| Formula | Symmetry | Case | Functional | Remark | Result | measured |
|---|---|---|---|---|---|---|
| Ca4Pt | Pm-3m | - | LDA | - | volume per atom 33.5 Å^3/atom | - |
| YRh3Sn2 | P6mm | - | HSE06 | - | E_form -0.91 eV/atom | - |
| CsRbCaCl4 | I4mm | -1.2% biaxial strain in the (001) plane | r2SCAN | - | strain along the (001) plane normal 0.589 % | - |
| IrRh | R-3m | - | TM | - | electronic DOS in a window of about ±0.2 eV centered on the Fermi energy 1.138 states/eV per atom; mean Fermi velocity ⟨vF⟩ 6.089 10⁵ m/s; intraband plasma frequency ωp (isotropic average) 9.706 eV; intraband plasma energy for polarisation parallel to the basal plane 9.810 eV; ħω_p,c 9.494 eV; mean ρ0 × λ over crystal directions 3.669 10⁻¹⁶ Ω m² | - |
| Ir2Cu | I4/mmm | - | r2SCAN+SOC | - | volume per atom 13.5 Å^3/atom | - |
| HfTiSnO6 | P312 | at 3 GPa | HISS | - | theoretical Eg (direct) 5.009 eV | - |
| ZrTi3C4 | I4/mmm | - | PBEsol | - | e-ph resistivity at room temperature (I ∥ ab) 17.92 micro-ohm cm; ρph(300 K) along c 15.65 micro-ohm cm; λep 0.208; electron mean free path at room temperature 17.59 nm | - |
| Ti2WCu | P4/mmm | - | r2SCAN | - | volume per atom 15.2 Å^3/atom | - |
| InAlN2 | R-3m | ε_biax = -0.8% in the (11-20) plane | HSE06 | - | theoretical bandgap 3.19 eV | Al0.5In0.5N (alloy, wurtzite, P63mc): optical gap 2.56 eV (film, sputtered on sapphire, degenerate n-type 10^20-10^21 cm-3, Burstein-Moss shifted) |
| WZnAl2 | I-4m2 | - | LDA+SOC | - | electronic DOS in a window of about ±0.2 eV centered on the Fermi energy 0.131 states/eV per atom | - |
| Ir4Sn3Pb5 | P-43m | - | revTPSS | - | theoretical bandgap 0.00 eV | - |
| SrLa2Te2F4 | I4/mmm | - | vdW-DF2 | - | theoretical bandgap 1.21 eV | - |
| ScVB4 | Immm | keeping the ScTaB4 lattice | PBEsol | - | electronic DOS in a window of about ±0.2 eV centered on the Fermi energy 0.209 states/eV per atom; intraband plasma frequency ωp (isotropic average) 2.973 eV; mean ρ0 × λ over crystal directions 24.90 10⁻¹⁶ Ω m² | - |
| TiTaGaC | P-3m1 | - | PBEsol | without LO-TO splitting | highest Γ-point phonon frequency 700 cm^-1 | - |
| HfZn2Sb | I-4m2 | - | MACE-MPA-0 (machine-learned potential) | - | C44 63.83 GPa; Hill-averaged Poisson ratio 0.269; longitudinal sound velocity vl (polycrystalline) 4.376 km/s; polycrystalline shear wave velocity 2.461 km/s; ΘD (elastic) 309.9 K | - |
| CaMgSe2 | R3m | - | r2SCAN | - | theoretical Eg (direct) 3.112 eV | - |
| MgCd4S2Se3 | Imm2 | ε_biax = +3% in the (001) plane | r2SCAN | - | lattice parameter along the a axis 4.366 Å; b-axis lattice constant 4.375 Å; c 28.44 Å; ρ 4.738 g/cm3; nearest-neighbor distance averaged over all atoms 2.583 Å; shortest center-to-vertex distance in the Cd coordination polyhedron 2.571 Å | - |
| KSrCO3F | P-6m2 | -3% biaxial strain in the (0001) plane, other dimensions held | LDA | - | energy relative to the unstrained structure 15.85 meV atom⁻¹; average in-plane normal stress (+ tensile, − compressive) -6.222 GPa | - |
| Sr7MgSi4 | P-43m | - | r2SCAN | - | ρ 2.964 g/cm3; nearest-neighbor distance averaged over all atoms 3.220 Å; lattice parameter along the a axis 7.490 Å; mean Mg–neighbor distance (4 nearest neighbors) 3.173 Å; mean Sr–neighbor distance (4 nearest neighbors) 3.254 Å | - |
| GeSiCSn | R3m | - | HSE06 | without LO-TO splitting | highest Γ-point phonon frequency 736 cm^-1 | - |
| CsMgSbBr6 | P312 | at 3 GPa | HISS | - | theoretical Eg (direct) 3.647 eV | - |
| KLiBe2P2 | P-3m1 | - | PET-OMAD-S+D3(BJ) (machine-learned potential) | - | E_form -0.50 eV/atom | - |
| V2Pd2C | R-3m | - | optB86b-vdW | - | E_form -0.43 eV/atom | - |
| alpha-B | R-3m | ε_biax = -2.4% in the (0001) plane | OFR2 | - | energy relative to the unstrained structure 15.92 meV atom⁻¹; average in-plane normal stress (+ tensile, − compressive) -14.90 GPa | - |
| Sr2Ca2Sb2S | I4/mmm | - | PBEsol | - | volume per atom 31.9 Å^3/atom | - |
| Mo2InSn3 | Fmm2 | - | HSE06 | - | E_form 0.09 eV/atom | - |
| Mg4SSe3 | R3m | - | HSE06 | - | theoretical bandgap 3.66 eV | - |
| GaAl3As2Sb2 | P-4m2 | - | r2SCAN | - | volume per atom 25.9 Å^3/atom | - |
| half-Heusler TaFeSb | F-43m | +2.4% biaxial strain in the (111) plane, other dimensions held | r2SCAN | - | energy relative to the unstrained structure 24.98 meV atom⁻¹; average in-plane normal stress (+ tensile, − compressive) 9.198 GPa | - |
| RbNaZnO2 | C2/c | - | r2SCAN+D3(BJ) | without LO-TO splitting | highest Γ-point phonon frequency 541 cm^-1 | - |
| Na2BiInS4 | P2/m | - | r2SCAN | - | volume per atom 22.5 Å^3/atom | - |
| YLu3S8 | P1 | - | PET-OMat-S (machine-learned potential) | - | frequency of the lowest Γ-point optical mode (negative values denote imaginary frequencies) 62.63 cm^-1 | - |